Calculated properties

Formula	Space group	Functional	Average Bader charge of La [e]	Average Bader charge of Ta [e]	Average Bader charge of O [e]	Average Bader charge of F [e]
monoclinic La2Ta2O7F2	No. 12	r²SCAN	2.28	3.03	-1.29	-0.81